Simulation summary

| compound | space group | method | result |
|---|---|---|---|
| orthorhombic Zr<sub>5</sub>Pd intermetallic | Cmmm | r2SCAN | average partial charge on zirconium by Bader partitioning 0.38 e; average partial charge on palladium by Bader partitioning -1.88 e |
| orthorhombic SrLaAg<sub>3</sub> intermetallic | Cmcm | r2SCAN | average partial charge on strontium by Bader partitioning 1.40 e; average partial charge on lanthanum by Bader partitioning 1.22 e; average partial charge on silver by Bader partitioning -0.87 e |
| orthorhombic thallium copper plutonium sulfide TlCuPu<sub>2</sub>S<sub>4</sub> | Cmcm | r2SCAN | average partial charge on thallium by Bader partitioning 0.66 e; average partial charge on copper by Bader partitioning 0.47 e; average partial charge on plutonium by Bader partitioning 1.79 e; average partial charge on sulfur by Bader partitioning -1.18 e |
| tetragonal Ca<sub>3</sub>AgGa<sub>2</sub> intermetallic | P4/mmm | r2SCAN | average partial charge on calcium by Bader partitioning 1.31 e; average partial charge on silver by Bader partitioning -1.28 e; average partial charge on gallium by Bader partitioning -1.33 e |
| orthorhombic calcium iron oxide CaFe<sub>5</sub>O<sub>7</sub> | Cmcm | r2SCAN+U | average partial charge on calcium by Bader partitioning 1.56 e; average partial charge on iron by Bader partitioning 1.60 e; average partial charge on oxygen by Bader partitioning -1.37 e |
| triclinic BiO<sub>8</sub>PPb<sub>4</sub> | P-1 | r2SCAN+rVV10 | average partial charge on lead by Bader partitioning 1.33 e; average partial charge on bismuth by Bader partitioning 1.88 e; average partial charge on phosphorus by Bader partitioning 3.85 e; average partial charge on oxygen by Bader partitioning -1.38 e |
| orthorhombic strontium calcium silver silicide SrCaAgSi<sub>3</sub> | Fmmm | r2SCAN | average partial charge on strontium by Bader partitioning 1.39 e; average partial charge on calcium by Bader partitioning 1.42 e; average partial charge on silver by Bader partitioning -0.73 e; average partial charge on silicon by Bader partitioning -0.69 e |
| trigonal lead magnesium manganese bromide PbMgMnBr<sub>6</sub> | P-31c | r2SCAN+U+rVV10 | average partial charge on lead by Bader partitioning 1.25 e; average partial charge on magnesium by Bader partitioning 1.71 e; average partial charge on manganese by Bader partitioning 1.37 e; average partial charge on bromine by Bader partitioning -0.72 e |